According to DFT (r2SCAN), LiNiPaSe3 in P2_1/m, #11 has an EFG Vzz (Li) of -0.022 ×10²¹ V/m², an EFG asymmetry (Li) of 0.55, an absolute value of the nuclear quadrupole coupling constant of lithium of 0.021 MHz, a max. NQR freq. (Li) of 0.011 MHz, an EFG Vzz (Ni) of 4.43 ×10²¹ V/m² and an EFG asymmetry (Ni) of 0.12.